Calculated properties

With r2SCAN+rVV10, we obtain for the etch step (*O)2Si(OH)2 + H2O(g) → (*O)Si(OH)3 + *OH (H2O breaking the Si-O back bond; once the site has reacted with 1 H2O) on amorphous SiO2 with 4.1 OH per nm² (at the Si that starts bonded to O at 1.62, O at 1.63, O at 1.63 and O at 1.64 Å, whose 1.63 Å bond breaks, 1.45 nm² cell) (remark: one patch of a glass that a learned potential made; one site of one small amorphous model; the surface is metastable, as it has a lower form) a change in the slab's outward dipole per simulation cell from the unreacted surface to the products before desorption of 0.18 e Å.

Calculations on the etch step (*Si)SiF3 + HF(g) + H2O(g) → *SiH + H2O(g) + SiF4(g) (HF breaking the last Si-Si back bond, with H2O as the proton's relay; once the site has reacted with 2 HF) on Si(110) with a single hydrogen atom chemisorbed on each first-layer silicon atom (1.25 nm² surface cell) with r2SCAN+rVV10 (remark: may include the relief of strain in an etched pit) yield a Δμ per cell along the outward normal (final minus initial surface, any gaseous product removed) of 0.16 e Å.